Computed values

| compound | space group | theory | D(E) averaged from about 0.2 eV below to about 0.2 eV above EF [states/eV per atom] |
|---|---|---|---|
| Nb5In2Sn | #139 | DFT (r2SCAN) | 0.425 |